First-principles data

Task: estimate the HSE06 on r²SCAN geometries result for an O atom (bonded to 3 Ga; 3.33 Å from the defect) at an O vacancy (charge 0; the missing O was bonded to 4 Ga; nearest metals Ga at 2.0 Å, Ga at 2.1 Å, Ga at 2.3 Å, Ga at 2.3 Å and Ga at 3.1 Å) in Ga2O3 (amorphous) (remark: such values missed their lab check; a learned potential made the glass).
Answer: quadrupole coupling C_Q of ¹⁷O 6.29 MHz

Task: estimate the r²SCAN+rVV10 result for a single Au adatom on Zn(0001) (remark: this method missed its lab check on metal adatoms).
Answer: adsorption energy from the free atom (negative if bound) -2.839 eV

Task: estimate the PBE0-D3(BJ)/SMD//B3LYP-D4 result for the H3PO4-assisted Si-Ge hydrolysis step in aqueous etching of SiGe (modeled by the Si(OH)3-GeH3 cluster) (3 further explicit waters, etchant at 1 mol/L, associative path) (remark: this method missed its lab check; the change with temperature is unreliable; ωB97M-V's barriers for Ge and SiGe are far above those from measured etch rates).
Answer: log10 of the Eyring rate per bond in s⁻¹ (80 °C, 1 mol/L of etchant) -1.4 and log10 of the Eyring rate per bond in s⁻¹ (160 °C, 1 mol/L of etchant) -0.8

Q: What does r²SCAN give for an O atom (bonded to 4 In; 2.75 Å from the defect) at interstitial H (charge -1; as H on metal; nearest metals In at 1.9 Å, In at 2.1 Å, In at 2.9 Å, In at 3.3 Å and In at 3.4 Å) in amorphous In2O3 (remark: such values missed their lab check; a learned potential made the glass; usually not the lowest form at this charge)?
A: The quadrupole coupling C_Q of ¹⁷O is 1.97 MHz and the field-gradient asymmetry η is 0.47.

Task: estimate the DD-r²SCAN result for the Sc_Ce defect in ceria (CeO2) (net spin 2 μB at charge +1 and 1 μB at charge 0) (remark: the same atoms are lower as another defect; such values missed their lab check).
Answer: vertical emission energy if radiative (electron capture at charge +1) 1.45 eV and vertical photoionization energy (hole release from charge +1) 2.15 eV

Task: estimate the RPBE at r²SCAN's lattice result for the C_Si–Ga_Si complex in 4H-SiC (4H polytype, charge -1, Cs symmetry, local vibrational mode: the 3rd highest of 4, in a phonon gap) (remark: its lab check passed, but had no case like this).
Answer: harmonic wavenumber 687 cm-1

Task: estimate the HSE06-D3(BJ)//r²SCAN+rVV10 result for the reaction O-H* + InMe2(dmp) → O-InMe(dmp)* + CH4 (first ligand exchange; dmp = 3-dimethylaminopropyl) on amorphous InGaZnO4 surface with 6.9 OH groups per square nanometer (1.16 nm² cell) (remark: not checked against measurements; one patch of a glass that a learned potential made).
Answer: reaction energy (from the separated reactants to the separated products) -2.03 eV, reaction energy (from the separated reactants to the adsorbed products, before desorption) -2.34 eV and desorption energy of the gaseous product 0.31 eV

Q: What does transition-state theory on RPBE with PBEsol's prefactor give for an adsorbed Co monomer on compressively strained Rh(111) (3%, biaxial) (remark: not checked against measurements)?
A: The rate per path of hopping in the easiest direction (25 °C) is 1.9e+10 s⁻¹ and the rate per path of hopping in the easiest direction (100 °C) is 5e+10 s⁻¹.

Q: What does PBEsol give for an ordered alloy with Au substituting for 1 of 16 Cu atoms in Cu (space group Fm-3m, cubic) (neutral Cu15Au cell of symmetry Im-3m)?
A: The mean lattice constant a (of the host's cell) is 3.605 Å.

Task: estimate the PBEsol on HSE06 geometries result for the B_Si–F_O complex in sinoite (Si2N2O) (charge -1, spin 1/2, about C1 symmetry, nucleus: Si with 1 F at 1.69 Å and 3 N at 1.79 to 1.91 Å, with the most spin) (remark: this charge is never the stable one).
Answer: net spin on the atom (in its Voronoi cell) 0.509 electrons

Q: What does HSE06 give for C on B's site next to interstitial H in BN (space group F-43m) (charge +1, spin 1/2, about C3v symmetry, nucleus: C with 1 H at 1.27 Å and 3 N at 1.44 Å, part of the defect and with the most spin)?
A: The principal ¹³C hyperfine value (smallest in size) is 73.5 MHz, the principal ¹³C hyperfine value (middle in size) is 73.5 MHz, the principal ¹³C hyperfine value (largest in size) is 291 MHz and the core-polarization part of the isotropic ¹³C hyperfine coupling is -86.9 MHz.

Task: estimate the r²SCAN+rVV10 result for wurtzite GaN with Be on 12.5% of the cation sites and Sn on 12.5% of the cation sites (stress-free, one quasi-random Ga36Be6Sn6N48 cell, uniform polarization reversal through the layered hexagonal structure) (remark: not checked against measurements).
Answer: switching barrier 412.3 meV per formula unit, energy of the reversed state relative to the start, with the dopants left in place 0.1 meV per formula unit and spontaneous polarization (half the charge switched along c) 133.4 μC/cm²